1. chromium antimony trisulfide (CrSbS₃) in Pnma: r2SCAN+rVV10 shifted to the HSE06 gap refractive index at 589 nm (along a) 3.66, refractive index at 589 nm (along b) 3.77, refractive index at 589 nm (along c) 3.93
2. AlCuIBr₃ in P1: r2SCAN+rVV10 shifted to the HSE06 gap refractive index at 589 nm (at 33° from c) 1.93, refractive index at 589 nm (at 18° from a) 1.95, refractive index at 589 nm (at 55° from b) 1.98
3. IrRh₂K₃Se₆ in C2/m: r2SCAN shifted to the HSE06 gap refractive index at 589 nm (perpendicular to the ab plane) 3.14, refractive index at 589 nm (along b) 4.24, refractive index at 589 nm (along a) 4.27
4. C32H24N6O2 in P-1: r2SCAN+rVV10 shifted to the HSE06 gap refractive index at 589 nm (at 41° from b) 1.56, refractive index at 589 nm (at 25° from a) 2.08, refractive index at 589 nm (at 22° from c) 2.16